rhombohedral Lu2SiS (R-3m), using the Sc2SiS cell parameters; LDA; mean density of states in a window of roughly ±0.2 eV centred on E_F: 0.318 states/eV per atom; Fermi velocity averaged over the Fermi surface: 4.411 10⁵ m/s
tetragonal In2GaAsBi2 (I-4m2); optB86b-vdW; mean density of states in a window of roughly ±0.2 eV centred on E_F: 0.108 states/eV per atom
rhombohedral IrCuAl4 (R-3m); r2SCAN; mean density of states in a window of roughly ±0.2 eV centred on E_F: 0.321 states/eV per atom; direction-averaged Drude plasma frequency: 6.489 eV; ħω_p,ab: 6.855 eV; ω_p ∥ c: 5.685 eV; ρ × λ (directional average): 11.23 10⁻¹⁶ Ω m²; ρλ figure of merit for basal-plane transport: 10.12 10⁻¹⁶ Ω m²
trigonal Si3C (P-3m1), +1% axial strain in the [11-20] direction; HSE12s; mean density of states in a window of roughly ±0.2 eV centred on E_F: 0.122 states/eV per atom; strain energy per atom: 0.742 meV/atom; uniaxial stress (+ tensile, − compressive): 1.731 GPa
tetragonal Hf2ZrRuN4 (P4mm); HSE06; mean density of states in a window of roughly ±0.2 eV centred on E_F: 0.278 states/eV per atom
Y3PdAg2 (P4/mmm), at 1 GPa; PBEsol; mean density of states in a window of roughly ±0.2 eV centred on E_F: 0.719 states/eV per atom
tetragonal Ta2Co (I4/mcm), biaxially strained by +1% in the (110) plane; r2SCAN (remark: doubtful: the average over energy may be far from the value at the Fermi level itself, and can even change the other way); mean density of states in a window of roughly ±0.2 eV centred on E_F: 0.858 states/eV per atom
NbTiMo2Si4 (Pm); HISS; mean density of states in a window of roughly ±0.2 eV centred on E_F: 0.333 states/eV per atom
L12-ordered Au3Cu, -3% axial strain in the [111] direction; r2SCAN (remark: doubtful); mean density of states in a window of roughly ±0.2 eV centred on E_F: 0.287 states/eV per atom; Fermi velocity averaged over the Fermi surface: 9.447 10⁵ m/s; strain energy per atom: 4.015 meV/atom
B2 RhIn, biaxially strained by -0.8% in the (110) plane; OFR2; mean density of states in a window of roughly ±0.2 eV centred on E_F: 0.594 states/eV per atom; Fermi velocity averaged over the Fermi surface: 4.059 10⁵ m/s; strain energy per atom: 2.687 meV/atom; mean in-plane stress (negative in compression): -2.152 GPa
tetragonal Ti4VC4 (I4/m), using the Ti4HfC4 cell parameters; HSE06; mean density of states in a window of roughly ±0.2 eV centred on E_F: 0.395 states/eV per atom
ZnNi (R-3m); SCAN; mean density of states in a window of roughly ±0.2 eV centred on E_F: 0.686 states/eV per atom